Ge substituting for one Si atom at a depth of 0.4 Å in Sc-terminated ScSi(010), c < a < b setting by BEEF-vdW on rescaled rev-vdW-DF2 geometries (remark: the same calculation in rev-vdW-DF2 missed its lab check on pure metals; run without spin, though it may be magnetic) -> Ge_Si defect formation energy with chemical potentials from solid Ge and solid Si -0.06 eV
single Nb dopant replacing a host atom 3.7 Å under the Rh(100) surface by RPBE on rescaled rev-vdW-DF2 geometries (remark: the same calculation in rev-vdW-DF2 missed its lab check on pure metals) -> Nb_Rh defect formation energy with chemical potentials from solid Nb and solid Rh -1.65 eV